First-principles data

We ran rev-vdW-DF2 on TiMo2S2Se4 (P3m1) and found that its energy of formation is -0.89 eV/atom. We ran BEEF-vdW on In5AlN3Sb3 (Amm2) and found that its energy of formation is 0.39 eV/atom. We ran LDA on Cu3Nb2S8 (P-3m1) (remark: doubtful: it includes the strain energy of another functional's geometry) and found that its energy of formation is -0.58 eV/atom. When CaH2F4 (Fddd) is calculated with HSE06, the energy of formation is -2.74 eV/atom. We ran r²SCAN on TiCu5 (F-43m) and found that its energy of formation is -0.02 eV/atom. We ran PBEsol on Fe2PtPdNi2 (P4/mmm) and found that its energy of formation is -0.03 eV/atom. When FeRh7 (I4/mmm) is calculated with LDA (remark: doubtful: it includes the strain energy of another functional's geometry), the energy of formation is 0.00 eV/atom. We ran LDA on Ta12Cu3Ni (I4/mmm) (remark: doubtful: it includes the strain energy of another functional's geometry) and found that its energy of formation is 0.08 eV/atom. When SnGe2C (P3m1) is calculated with HSE06 (remark: doubtful: it includes the strain energy of another functional's geometry), the energy of formation is 1.22 eV/atom. When Hg5S2Te3 (I-4m2) is calculated with PBEsol, the energy of formation is -0.13 eV/atom. When Fe3PtNi2 (Pmma) is calculated with TM (remark: doubtful: it includes the strain energy of another functional's geometry), the energy of formation is -0.11 eV/atom. We ran rev-vdW-DF2 on SrMgPF (P4/nmm) and found that its energy of formation is -2.15 eV/atom. When SrTlAlSe4 (P4/nbm) is calculated with r²SCAN, the energy of formation is -1.17 eV/atom. We ran PBEsol on Cd5Hg2Se7 (R3m) and found that its energy of formation is -0.45 eV/atom. We ran SCAN on CaLu2O4 (Fd-3m) and found that its energy of formation is -3.69 eV/atom. When Co5Ni3 (I-4m2) is calculated with r2SCAN-L (remark: doubtful: it includes the strain energy of another functional's geometry), the energy of formation is 0.00 eV/atom. When Mg2ZnSnO4 (C2/m) is calculated with PBEsol (remark: doubtful: it relaxed to a cell whose proportions differ from the given one's by over 8%), the energy of formation is -1.84 eV/atom. We ran PBEsol on TbLiS2 (R-3m) and found that its energy of formation is -1.87 eV/atom. When Ti3Ni3PtP4 (Cm) is calculated with BEEF-vdW (remark: doubtful: it includes the strain energy of another functional's geometry), the energy of formation is -0.71 eV/atom. We ran LDA on SrBaZrVO6 (F-43m) (remark: doubtful: it includes the strain energy of another functional's geometry) and found that its energy of formation is -3.40 eV/atom. When Cs3SO4F (I4/mcm) is calculated with PBEsol, the energy of formation is -2.12 eV/atom. When PbSi6C3Ge4 (Cm) is calculated with PBEsol, the energy of formation is 0.17 eV/atom. When Ba2Au2STeF2 (P4mm) is calculated with PBEsol, the energy of formation is -1.88 eV/atom. We ran SCAN+rVV10 on VFe2Ni5 (I4/mmm) (remark: doubtful: it includes the strain energy of another functional's geometry) and found that its energy of formation is -0.14 eV/atom.